DFT results

Ba2PdAgC (P4/mmm) / optB88-vdW (remark: doubtful: it includes the strain energy of another functional's geometry) / heat of formation: -0.17 eV atom⁻¹
AgH2N (P-421m) / RPA@r2SCAN / heat of formation: 0.29 eV atom⁻¹
Mg2Ge2PBi3 (C2) / vdW-DF-cx / heat of formation: 0.02 eV atom⁻¹
Sc4In2GaN7 (R3m) / r2SCAN meta-GGA (remark: doubtful) / c-axis phonon thermal conductivity κph at T = 300 K: 4.416 W/mK
NiAs-type TiS / PBEsol+DMFT / largest screened d-shell local moment in the paramagnetic phase: 0.215 μB / highest instantaneous on-site magnetic moment of the d electrons: 1.621 μB / mass enhancement factor: 1.285
Sc4MoAl3 (I4/mmm) / DFT (PBEsol) / average volume per atom: 18.6 Å³ per atom
NaRhTe2 (R3m) / Hartree-Fock / average volume per atom: 27.6 Å³ per atom
ikunolite (Bi4S3) (R-3m) / DFT (PBEsol) (remark: without LO-TO splitting) / highest Γ-point phonon frequency: 235 cm⁻¹